## clean W(110) surface, reaction Hf(NMe2)4 → Hf(NMe2)3* + NMe2* (Hf(NMe2)4 = tetrakis(dimethylamido)hafnium) at a full inhibitor layer of butanethiol (bound by BuSH → C4H9S* + ½ H2; 6.1 per nm²), less one molecule per cell,, 10 Pa gas pressure, 1.48 nm² cell
transition-state theory on rev-vdW-DF2//r2SCAN+rVV10 results
remark: not checked against measurements; from a constrained structure, not a true saddle; the reference layer relaxed to a lower form; with estimated vibrations
log10 of the first-order rate constant for reaction of the adsorbed species, in s⁻¹, at 250 °C: -45.9

## a-HfO2 (6.7 OH/nm²), reaction Ge2H6 → Ge2H5* + H* (with the H going to the surface's O), 10 Pa gas pressure, 1.19 nm² cell
transition-state theory on optB88-vdW//r2SCAN+rVV10 results
remark: r2SCAN+rVV10 missed its lab check on sticking probabilities; one patch of a glass that a learned potential made; other bonds change too; with estimated vibrations
log10 of the first-order rate constant for reaction of the adsorbed species, in s⁻¹, at 250 °C: 4.6

## amorphous WO3 surface bearing 4.1 OH groups per square nanometer, a model of the native oxide on W metal, reaction Ru(PhEt)(Et-chd) → C16H21Ru* + H* (by C-H scission; Ru(PhEt)(Et-chd) = (1-ethyl-1,4-cyclohexadiene)(ethylbenzene)ruthenium), 10 Pa gas pressure, 1.46 nm² cell
transition-state theory on HSE06-D3(BJ)//r2SCAN+rVV10 results
remark: r2SCAN+rVV10 missed its lab check on sticking probabilities; a lower path may exist; an electron probably moves on adsorption; crowded by its periodic images; its electronic state is in doubt; one patch of a glass that a learned potential made; the adsorbed molecule is an ion; the path was followed in a higher electronic state; with estimated vibrations
log10 of the first-order rate constant for reaction of the adsorbed species, in s⁻¹, at 250 °C: 0.3

## clean TiN(100) surface, reaction [C3H7O]* + MoO2Cl2 → Cl* + [C3H7O]MoO2Cl at a full inhibitor layer of isopropanol (bound by iPrOH → C3H7O* + ½ H2; 5.0 per nm²), 10 Pa gas pressure, 1.78 nm² cell
transition-state theory on optB88-vdW//r2SCAN+rVV10 results
remark: not checked against measurements; from a constrained structure, not a true saddle; its electronic state is in doubt; the adsorbed precursor is ionized, so this holds only at about one per cell; the products lie above the transition state; the top may be a constrained point on the way into the layer; with estimated vibrations
log10 of the first-order rate constant for reaction of the adsorbed species, in s⁻¹, at 400 °C: 0.7

## clean Ru(0001) surface, reaction Hf(MeCp)2Me2 → C14H19Hf* + H* (by C-H scission; Hf(MeCp)2Me2 = dimethylbis(methylcyclopentadienyl)hafnium) at a full inhibitor layer of butanethiol (bound by BuSH → C4H9S* + ½ H2; 5.7 per nm²), 10 Pa gas pressure, 1.57 nm² cell
transition-state theory on rev-vdW-DF2//r2SCAN+rVV10 results
remark: not checked against measurements; from a constrained structure, not a true saddle; with estimated vibrations
log10 of the first-order rate constant for reaction of the adsorbed species, in s⁻¹, at 250 °C: -44.5

## Si(100)-2×1 fully covered by H–Si–Si–NH2 dimers with the same orientation along the row, reaction N-H* + Ru(EtCp)2 → N-Ru(EtCp)* + EtCpH (Ru(EtCp)2 = bis(ethylcyclopentadienyl)ruthenium) at a full inhibitor layer of butanethiol (bound by BuSH + NH2* → C4H9S* + NH3; 3.4 per nm²), less one molecule per cell,, 10 Pa gas pressure, 1.18 nm² cell
transition-state theory on optB88-vdW//r2SCAN+rVV10 results
remark: not checked against measurements; crowded by its periodic images; with estimated vibrations
log10 of the first-order rate constant for reaction of the adsorbed species, in s⁻¹, at 250 °C: -20.6

## clean Pt(111) surface, reaction Hf(NMe2)4 → Hf(NMe2)3* + NMe2* (Hf(NMe2)4 = tetrakis(dimethylamido)hafnium) at a full inhibitor layer of pyridine (bound by pyridine → C5H4N* + ½ H2; 4.2 per nm²), 10 Pa gas pressure, 1.67 nm² cell
transition-state theory on rev-vdW-DF2//r2SCAN+rVV10 results
remark: not checked against measurements; from a constrained structure, not a true saddle; with estimated vibrations
log10 of the first-order rate constant for reaction of the adsorbed species, in s⁻¹, at 250 °C: -25.3

## OH-covered wurtzite CoO(0001) (5.7 bridging OH/nm²) as a model for the native oxide on Co, reaction RuCpEt(CO)2 → Ru(C5H5)Et(CO)* + CO (RuCpEt(CO)2 = dicarbonyl(cyclopentadienyl)(ethyl)ruthenium), 10 Pa gas pressure, 1.40 nm² cell
transition-state theory on optB88-vdW//r2SCAN+rVV10 results
remark: r2SCAN+rVV10 missed its lab check on sticking probabilities; a higher saddle may lie on the way; this method nearly closes the oxide's gap; with estimated vibrations
log10 of the first-order rate constant for reaction of the adsorbed species, in s⁻¹, at 250 °C: -2.2

## clean Mo(110) surface, reaction Mo(PhEt)2 → C16H19Mo* + H* (by C-H scission; Mo(PhEt)2 = bis(ethylbenzene)molybdenum) at a full inhibitor layer of butylphosphonic acid (bound by BuPO3H2 → PC4H10O3* + ½ H2; 5.9 per nm²), less one molecule per cell,, 10 Pa gas pressure, 1.54 nm² cell
transition-state theory on optB88-vdW//r2SCAN+rVV10 results
remark: not checked against measurements; a structure isn't fully relaxed; from a constrained structure, not a true saddle; the reference layer relaxed to a lower form; with estimated vibrations
log10 of the first-order rate constant for reaction of the adsorbed species, in s⁻¹, at 250 °C: -34.4

## a-Al2O3 (7.2 OH/nm²), reaction O-[C6H12BO2]* + MoO2Cl2 → O-MoOCl2(O[C6H12BO2])* at a full inhibitor layer of pinacolborane (bound by HBpin + H* → BC6H12O2* + H2; 2.7 per nm²), less one molecule per cell,, 10 Pa gas pressure, 1.11 nm² cell
transition-state theory on HSE06-D3(BJ)//r2SCAN+rVV10 results
remark: not checked against measurements; one patch of a glass that a learned potential made; the slab has a lower form; with estimated vibrations
log10 of the first-order rate constant for reaction of the adsorbed species, in s⁻¹, at 400 °C: -4.8

## bare Cu(111), reaction Ru(EtCp)2 → Ru(EtCp)* + EtCp* (Ru(EtCp)2 = bis(ethylcyclopentadienyl)ruthenium) at a full inhibitor layer of octylphosphonic acid (bound by OctPO3H2 → PC8H18O3* + ½ H2; 5.4 per nm²), 1.48 nm² cell, gas at 10 Pa
transition-state theory on rev-vdW-DF2//r2SCAN+rVV10 results
remark: not checked against measurements; a surface atom is drawn up, over an unknown barrier; from a constrained structure, not a true saddle; the inhibitors move aside, over an unknown barrier; with estimated vibrations
log10 of the first-order rate constant for reaction of the adsorbed species, in s⁻¹, at 250 °C: -73.8

## (2×1)-reconstructed Si0.5Ge0.5(100) with each dimer atom capped by one H, reaction Si-H* + Ru(EtCp)2 → Si-Ru(EtCp)* + EtCpH (Ru(EtCp)2 = bis(ethylcyclopentadienyl)ruthenium), 10 Pa gas pressure, 1.22 nm² cell
transition-state theory on optB88-vdW//r2SCAN+rVV10 results
remark: r2SCAN+rVV10 missed its lab check on sticking probabilities; a lower path may exist; one random arrangement of the alloy; with estimated vibrations
log10 of the first-order rate constant for reaction of the adsorbed species, in s⁻¹, at 250 °C: -2.4